According to hybrid DFT (HSE06), a silicon atom occupying an aluminum lattice site (SiAl) in Al<sub>7</sub>YN<sub>8</sub> (Cm) (4b position, fractional coordinates 0.25, 0.26, 0.51) (remark: further charges may be stable) has a donor level (+1/0) above E<sub>v</sub> of 4.48 eV and a donor level (+1/0) below E<sub>c</sub> of 0.05 eV.
According to DD-RSH-CAM, a fluorine atom occupying a selenium lattice site (FSe) in Cd<sub>2</sub>SeS (P-4m2) (remark: further charges may be stable) has a transition level (+1/−1) above E<sub>v</sub> of 2.23 eV and a transition level (+1/−1) below E<sub>c</sub> of 0.04 eV.
According to DD-RSH-CAM, hydrogen at an interstitial site (H<sub>i</sub>) in Ga<sub>3</sub>InN<sub>4</sub> (P3m1) has a donor level (+1/0) above E<sub>v</sub> of 2.07 eV and a donor level (+1/0) below E<sub>c</sub> of 0.02 eV.
According to r2SCAN with HSE06 band edges, interstitial H in CdBe2Se3 (Fdd2) has a transition level (+1/−1) above E<sub>v</sub> of 1.50 eV and a transition level (+1/−1) below E<sub>c</sub> of 1.85 eV.
According to DD-RSH-CAM, hydrogen at an interstitial site (H<sub>i</sub>) in Cd<sub>4</sub>Te<sub>3</sub>Se (R3m) has a transition level (+1/−1) above E<sub>v</sub> of 1.37 eV and a transition level (+1/−1) below E<sub>c</sub> of 0.20 eV.
At the r2SCAN with HSE06 band edges level, a native sulfur interstitial (S<sub>i</sub>) in 2H beta-copper thiocyanate shows an acceptor level (0/−1) above E<sub>v</sub> of 1.61 eV, an acceptor level (0/−1) below E<sub>c</sub> of 1.59 eV, a double acceptor level (−1/−2) above E<sub>v</sub> of 2.43 eV and a double acceptor level (−1/−2) below E<sub>c</sub> of 0.77 eV.
At the PBE0 level, the tantalum-nitrogen pair (TaZr–NO) in monoclinic zirconium oxide (P2<sub>1</sub>/c) (remark: N_O–Ta_Zr(+6) may not be converged) shows a transition level (+6/+5) above E<sub>v</sub> of 0.83 eV.
At the hybrid DFT (HSE06) level, a sulfur atom occupying a phosphorus lattice site (SP) in SrSi<sub>7</sub>P<sub>10</sub> (P1) (site at 0.55 0.16 0.91, multiplicity 1, Wyckoff letter a) shows a donor level (+1/0) above E<sub>v</sub> of 1.34 eV and a donor level (+1/0) below E<sub>c</sub> of 0.02 eV.
According to r2SCAN with HSE06 band edges, Li vacancy in LiAsSe2 (Cc) (remark: further charges may be stable) has an acceptor level (0/−1) above E<sub>v</sub> of 0.36 eV and an acceptor level (0/−1) below E<sub>c</sub> of 0.93 eV.
At the r2SCAN+rVV10 with HSE06 band edges level, a zirconium atom occupying a lanthanum lattice site (ZrLa) in La<sub>2</sub>GeI<sub>2</sub> (R-3m) shows a donor level (+1/0) above E<sub>v</sub> of 0.69 eV and a donor level (+1/0) below E<sub>c</sub> of 0.02 eV.
At the DD-RSH-CAM level, an indium atom occupying a cadmium lattice site (InCd) in CdMgSe<sub>2</sub> (P3m1) (remark: further charges may be stable) shows a donor level (+1/0) above E<sub>v</sub> of 3.05 eV and a donor level (+1/0) below E<sub>c</sub> of 0.04 eV.
According to DD-RSH-CAM, a Nd substitutional on Pd in Pd(IO3)2 (No. 61) (remark: further charges may be stable; 4f levels left out) has a donor level (+1/0) above E<sub>v</sub> of 2.76 eV and a donor level (+1/0) below E<sub>c</sub> of 1.55 eV.